Calculated properties

| Compound | Symmetry | Case | Functional | Remark | Result |
|---|---|---|---|---|---|
| monoclinic Hf<sub>2</sub>Ti<sub>2</sub>NbN<sub>5</sub> | Cm | uniaxial [001] strain of +2%, laterally clamped | PBEsol | - | mean density of states in a window of roughly ±0.2 eV centred on E<sub>F</sub> 0.322 states/eV per atom; E<sub>strained</sub> − E<sub>unstrained</sub> 7.044 meV per atom; σ (uniaxial, tension positive) 10.57 GPa |
| VPtS4 | P2/m | on the lattice of VPtSe4 | PBE | - | mean density of states in a window of roughly ±0.2 eV centred on E<sub>F</sub> 0.482 states/eV per atom; spin polarisation near the Fermi level 65.10 %; maximum local spin moment 1.592 μ_B |
| hexagonal SbVBi<sub>2</sub>I<sub>2</sub> | P-6m2 | - | LDA | - | mean density of states in a window of roughly ±0.2 eV centred on E<sub>F</sub> 0.977 states/eV per atom; spin polarisation near the Fermi level -1.50 %; maximum local spin moment 1.613 μ_B |
| hexagonal Sc<sub>6</sub>NiTe<sub>2</sub> | P-62m | -1.6% [11-20] uniaxial strain | LAK | - | mean density of states in a window of roughly ±0.2 eV centred on E<sub>F</sub> 0.955 states/eV per atom |
| monoclinic RuCo<sub>2</sub>Cu | C2/m | +2.4% [010] uniaxial strain | PBEsol | not the ground state | mean density of states in a window of roughly ±0.2 eV centred on E<sub>F</sub> 1.489 states/eV per atom; mean magnitude of the group velocity on the Fermi surface 2.108 10⁵ m/s; spin polarisation near the Fermi level -9.75 %; maximum local spin moment 1.125 μ_B; E<sub>strained</sub> − E<sub>unstrained</sub> 4.444 meV per atom; σ (uniaxial, tension positive) 5.143 GPa |
| trigonal AlBAs<sub>2</sub> | P3m1 | - | LDA | - | mean density of states in a window of roughly ±0.2 eV centred on E<sub>F</sub> 0.313 states/eV per atom |
| trigonal NbSi<sub>3</sub>C<sub>2</sub>Ge<sub>2</sub> | P3m1 | - | PBE | - | mean density of states in a window of roughly ±0.2 eV centred on E<sub>F</sub> 0.278 states/eV per atom |
| rhombohedral InGaNSb | R3m | - | SCAN | - | mean density of states in a window of roughly ±0.2 eV centred on E<sub>F</sub> 0.220 states/eV per atom |
| hexagonal MoNbS<sub>2</sub>Se<sub>2</sub> | P-6m2 | - | rSCAN | - | mean density of states in a window of roughly ±0.2 eV centred on E<sub>F</sub> 0.435 states/eV per atom |
| hexagonal MoCrAlC | P6<sub>3</sub>mc | - | PBEsol | - | mean density of states in a window of roughly ±0.2 eV centred on E<sub>F</sub> 0.669 states/eV per atom |
| hexagonal TaWSe<sub>4</sub> | P-6m2 | - | rVV10 | - | mean density of states in a window of roughly ±0.2 eV centred on E<sub>F</sub> 0.450 states/eV per atom |
| monoclinic ordered CrHf<sub>0.5</sub>Zr<sub>0.5</sub>N<sub>2</sub> | P2/m | at the lattice parameters of Cr<sub>2</sub>HfTiN<sub>4</sub> | revPBE | - | mean density of states in a window of roughly ±0.2 eV centred on E<sub>F</sub> 0.215 states/eV per atom; spin polarisation near the Fermi level -74.90 %; maximum local spin moment 2.204 μ_B |
| Sn3Si5 | R3m | - | PBE | doubtful | mean density of states in a window of roughly ±0.2 eV centred on E<sub>F</sub> 0.024 states/eV per atom |
| trigonal FePt<sub>2</sub>Ni | P3m1 | - | LDA | - | mean density of states in a window of roughly ±0.2 eV centred on E<sub>F</sub> 0.997 states/eV per atom; mean magnitude of the group velocity on the Fermi surface 3.500 10⁵ m/s; spin polarisation near the Fermi level -36.90 %; maximum local spin moment 2.718 μ_B |
| TiAl3-type TaGa<sub>3</sub> | - | under an applied pressure of 3 GPa | PBE | - | mean density of states in a window of roughly ±0.2 eV centred on E<sub>F</sub> 0.195 states/eV per atom; direction-averaged ρλ 38.31 10⁻¹⁶ Ω m²; ρλ along the c-axis 33.20 10⁻¹⁶ Ω m² |
| hexagonal ordered FeS<sub>0.5</sub>Se<sub>0.5</sub> | P-6m2 | - | PBE | - | mean density of states in a window of roughly ±0.2 eV centred on E<sub>F</sub> 1.090 states/eV per atom |
| B2 RuGa | Pm-3m | - | RPBE | - | mean density of states in a window of roughly ±0.2 eV centred on E<sub>F</sub> 0.950 states/eV per atom; mean magnitude of the group velocity on the Fermi surface 4.563 10⁵ m/s |
| cubic CsHgBr<sub>3</sub> | Pm-3m | - | PBEsol | doubtful | mean density of states in a window of roughly ±0.2 eV centred on E<sub>F</sub> 0.149 states/eV per atom |
| orthorhombic Ag<sub>5</sub>CuSn<sub>2</sub> | Pmm2 | uniaxial [010] strain of +1%, laterally clamped | r2SCAN | - | mean density of states in a window of roughly ±0.2 eV centred on E<sub>F</sub> 0.262 states/eV per atom; E<sub>strained</sub> − E<sub>unstrained</sub> 0.622 meV per atom; σ (uniaxial, tension positive) 1.223 GPa |
| orthorhombic ordered Ta<sub>0.5</sub>Nb<sub>0.5</sub>O<sub>2</sub> | Cmmm | under an applied pressure of 9 GPa | PBE | - | mean density of states in a window of roughly ±0.2 eV centred on E<sub>F</sub> 0.453 states/eV per atom |
| CoAg | Cmmm | - | WC | - | mean density of states in a window of roughly ±0.2 eV centred on E<sub>F</sub> 1.112 states/eV per atom; mean magnitude of the group velocity on the Fermi surface 3.245 10⁵ m/s; spin polarisation near the Fermi level -73.99 %; maximum local spin moment 1.858 μ_B |
| monoclinic ordered Cs<sub>0.5</sub>K<sub>0.5</sub>Cr<sub>2</sub>As<sub>2</sub> | C2/m | under an applied pressure of 2 GPa | PBE | - | mean density of states in a window of roughly ±0.2 eV centred on E<sub>F</sub> 0.325 states/eV per atom |
| tetragonal LaSc | P4/mmm | -1% (001) biaxial strain | PBEsol | - | mean density of states in a window of roughly ±0.2 eV centred on E<sub>F</sub> 1.080 states/eV per atom; mean magnitude of the group velocity on the Fermi surface 3.915 10⁵ m/s |
| LiCaGa | P-6m2 | -1.6% biaxial strain in the (0001) plane | LDA | doubtful | mean density of states in a window of roughly ±0.2 eV centred on E<sub>F</sub> 0.894 states/eV per atom |